DFT results

With HSE06, we obtain for Mg2Be8C5 (I4/mmm) a calculated band gap of 1.9 eV.